Calculated properties

## aluminum antimonide [F-43m, No. 216], point defect Au<sub>Al</sub>
DD-RSH-CAM results
distance from the Au atom to its nearest neighbour, Sb (charge 0): 2.66 Å
displacement of the Au atom from the lattice site (charge 0): 0.13 Å